When (diethylamino)trimethylsilane adsorbed on bare Cu(111) (0.88 nm² cell, gas at 10 Pa) is calculated with transition-state theory on r2SCAN+rVV10, the log10(θ) at adsorption-desorption equilibrium for the intact molecule, 250 °C, reactions ignored is -5.1. When MoOF4 adsorbed on a full inhibitor layer of butanethiol (bound by BuSH → C4H9* + S* + ½ H2; 2.7 per nm²) on bare tungsten(110) (A = 1.48 nm², P = 10 Pa) is calculated with transition-state theory on optB88-vdW//r2SCAN+rVV10 (remark: not checked against measurements; the inhibitors move aside, over an unknown barrier; with estimated vibrations), the log10(θ) at adsorption-desorption equilibrium for the intact molecule, 400 °C, reactions ignored is 0.0. When bis(ethylcyclopentadienyl)ruthenium adsorbed on a full inhibitor layer of acetylacetone (enol) (bound by Hacac → C5H7O2* + ½ H2; 3.4 per nm²), less one molecule per cell, on bare TiN(100) surface (A = 1.78 nm², P = 10 Pa) is calculated with transition-state theory on r2SCAN+rVV10 (remark: not checked against measurements; its electronic state is in doubt; with estimated vibrations), the log10(θ) at adsorption-desorption equilibrium for the intact molecule, 250 °C, reactions ignored is -9.1. When 1,2-ethanedithiol adsorbed on amorphous SiO2 film surface with an areal OH density of 4.1/nm² (A = 1.45 nm², P = 10 Pa) is calculated with transition-state theory on optB88-vdW//r2SCAN+rVV10 (remark: not checked against measurements; one patch of a glass that a learned potential made; the slab has a lower form), the log10(θ) at adsorption-desorption equilibrium for the intact molecule, 250 °C, reactions ignored is -2.8. We ran transition-state theory on rev-vdW-DF2//r2SCAN+rVV10 on (cyclopentadienyl)tris(dimethylamido)hafnium adsorbed on a full inhibitor layer of aniline (bound by aniline + OH* → C6H6N* + H2O; 4.2 per nm²), less one molecule per cell, on amorphous HfO2 film surface with an areal OH density of 6.7/nm² (A = 1.19 nm², P = 10 Pa) (remark: not checked against measurements; one patch of a glass that a learned potential made; with estimated vibrations) and found that its log10(θ) at adsorption-desorption equilibrium for the intact molecule, 250 °C, reactions ignored is -9.1. We ran transition-state theory on ωB97M-V//r2SCAN+rVV10 on Mo(CO)6 adsorbed on a full inhibitor layer of (dimethylamino)dimethyl(octyl)silane (bound by SiMe2(nOct)(NMe2) + H* → SiC10H23* + C2H7N; 2.7 per nm²) on amorphous Al2O3 film surface with an areal OH density of 7.2/nm² (A = 1.11 nm², P = 10 Pa) (remark: not checked against measurements; one patch of a glass that a learned potential made; the slab has a lower form; with estimated vibrations) and found that its log10(θ) at adsorption-desorption equilibrium for the intact molecule, 250 °C, reactions ignored is -5.9. When Mo(CO)6 adsorbed on a full inhibitor layer of butylamine (bound by BuNH2 → C4H11N*; 1.7 per nm²), less one molecule per cell, on amorphous Si3N4 surface with 4.3 NH2 nm⁻² and 4.3 NH nm⁻² (A = 1.16 nm², P = 10 Pa) is calculated with transition-state theory on rev-vdW-DF2//r2SCAN+rVV10 (remark: not checked against measurements; one patch of a glass that a learned potential made; the slab has a lower form; with estimated vibrations), the log10(θ) at adsorption-desorption equilibrium for the intact molecule, 250 °C, reactions ignored is -8.8. We ran transition-state theory on r2SCAN+rVV10 on tricarbonyl(trimethylenemethane)ruthenium adsorbed on Ru(0001), with a quarter layer of O in hcp hollows (2×2) (1.01 nm² cell, gas at 10 Pa) (remark: not checked against measurements) and found that its log10(θ) at adsorption-desorption equilibrium for the intact molecule, 250 °C, reactions ignored is 0.0. We ran transition-state theory on ωB97M-V//r2SCAN+rVV10 on pyridine adsorbed on amorphous TiO2 with 4.1 OH per nm² (1.46 nm² cell, gas at 10 Pa) (remark: not checked against measurements; one patch of a glass that a learned potential made) and found that its log10(θ) at adsorption-desorption equilibrium for the intact molecule, 250 °C, reactions ignored is -0.6.